First-principles data

(1 1 0)-oriented As4PSn5 surface (space group I4/mmm, tetragonal), 11.3 Å thick film | LDA | WF 4.77 eV